WMoS4 (C2/m), sheet, 2 layers; vdW-DF-cx; ionization potential 5.49 eV
hexagonal-diamond Ge, (11-20) surface plane, 6.0 Å film, hydrogen-capped; HSE06; ionization potential 5.40 eV
Cd₂SeTe (P3m1, no. 156), (11-20) surface plane, 9.1 Å film; PBE0@PBE; ionization potential 6.45 eV
PtS₂ (P-3m1, no. 164), two-dimensional structure, 2 layers; r2SCAN; ionization potential 5.74 eV
MgZnO₂ (P3m1, no. 156), (11-20) surface plane, 6.6 Å film; PBE; ionization potential 5.80 eV
SnS₂ (I-42d, no. 122), (110) surface plane, 10.2 Å film; PBE; ionization potential 6.48 eV [measured: SnS2 (P-3m1): ionisation energy 6.44 eV (single crystal, 300 K, slight surface contamination, possible band bending, XPS)]
wurtzite CuCl (P6₃mc, no. 186), (10-10) surface plane, 6.6 Å film; PBEsol (remark: doubtful: the cells may differ in a second way, such as a distortion that only some of them made, so their differences needn't come from the stated change); ionization potential 5.24 eV
In₆As₃SbP₂ (P31m, no. 157), (10-10) surface plane, 12.9 Å film; PBEsol; ionization potential 5.00 eV